First-principles data

Crystal, Symmetry, System, Functional, Remark, Result
CoB (cobalt monoboride), I4_1/amd, "Co-site Ni (Ni_Co), 1 of 16 replaced", PET-OMat-S (machine-learned potential), -, substitution energy E_sub 0.18 eV
AuCu4In intermetallic, F-43m, "In-site Cd (Cd_In), 1 of 4 replaced", r²SCAN, -, DOS within ~0.4 eV of E_F 0.322 states/eV per atom
Ca3Y3P3Te2S, Cm, -, LDA, -, mixing energy relative to CaYPTe and CaYPS in the R3m structure 24.07 meV per atom
Ag5Cu2 intermetallic, I4/mmm, "(101) surface, film thickness 11.3 Å", rMS-RPBEl, -, workfunction 4.08 eV
tungsten tin sulfide WSnS4, Pmmn, "atomically thin sheet, 2 monolayers", LDA, -, workfunction 6.05 eV
Ga3SiCPN2, Pm, -, PET-OMat-S (machine-learned potential), -, E_form -0.23 eV/atom
CsLiMnTe2, I-4m2, "Ga substituting for Mn, 1 in 5", MS0, not the ground state; doubtful: it includes the strain energy of another functional's geometry, substitution energy E_sub 0.80 eV
Mo3Zr9Hf3C13F2, P1, large pair separation, HSE06, -, DOS within ~0.4 eV of E_F 0.198 states/eV per atom
Ta4FeRh intermetallic, P4/mcc, "(101) surface, film thickness 5.9 Å", PBEsol, -, surface energy σ 2.88 J/m2
barium gallium tin antimonide BaGaSnSb3, P2_1/m, "neutral missing Sb atom (v_Sb) (next to 3 Sn), 24 atoms per supercell", MS-B86bl, -, DOS within ~0.4 eV of E_F 0.292 states/eV per atom
ordered Mg0.25Cd0.5Zn0.25S, I-4, -, RS-DDH, -, theoretical largest energy gap near the Fermi level 3.096 eV; theoretical electronic gap between occupied and empty levels 3.096 eV
IrCo2Ag intermetallic, R-3m, -, PBEsol, -, DOS within ~0.2 eV of E_F 0.882 states/eV per atom; spin polarization around the Fermi energy -34.46 %; maximum local spin moment 1.746 μ_B
RbNiBr3 (rubidium nickel tribromide), P6_3/mmc, "(10-10) surface, film thickness 6.3 Å", PBEsol, not the ground state, surface energy σ 0.10 J/m2
Th2NSbO, I-4m2, -, PBEsol, -, reciprocal of the direction-averaged inverse hole effective mass 0.279 mₑ; isotropic shear modulus μ (Hill approximation) 49.41 GPa; isotropic Young's modulus in the Voigt–Reuss–Hill (VRH) scheme 128.2 GPa; elastic stiffness constant C11 221.1 GPa; elastic stiffness constant C12 55.31 GPa
Cu3Au-type Pt3Mn, -, "Mn-site Pb (Pb_Mn), 1 of 8 replaced", PBEsol, doubtful, DOS within ~0.4 eV of E_F 0.770 states/eV per atom
YSeF (yttrium selenide fluoride), P-6m2, "Se-site As (As_Se), 5.56% As-doped", r²SCAN, -, total spin magnetic moment of the cell 1 μ_B
Bi2Sb2STe5, Cm, "sheet, 1 layer", PBE0@PBE, -, theoretical smallest valence-to-conduction band gap at the same k-point 1.995 eV
ScAu3, Pmmn, "(100) surface, 9.6 Å film", PBEsol, -, DOS within ~0.2 eV of E_F 0.512 states/eV per atom
SrAl2Ge2O8, P-3, "Ga substituting for Ge, 12.5% Ga", GW (G₀W₀@r2SCAN), doubtful, theoretical largest energy gap near the Fermi level 3.456 eV
Hf5PtZn4 intermetallic, P4/mmm, "(101) surface, film thickness 6.5 Å", LDA, -, DOS within ~0.2 eV of E_F 1.013 states/eV per atom
titanium platinum germanide Ti2Pt9Ge, P4/mmm, "neutral missing Pt atom (v_Pt) (site 1 of 4), 24 atoms per supercell", rev-vdW-DF2, "doubtful: the average over energy may be far from the value at the Fermi level itself, and can even change the other way", DOS within ~0.4 eV of E_F 0.544 states/eV per atom
ordered Sr0.5Ca0.5Ni2F6, C2/m, -, TM, doubtful, electron effective mass 5.90 mₑ
Sc3Ru2Ni intermetallic, P4/mmm, -, MACE-MPA-0 (machine-learned potential), -, compression modulus 130 GPa
Pt5NiGe3, Amm2, "(010) surface, 11.5 Å film", WC, -, workfunction 4.99 eV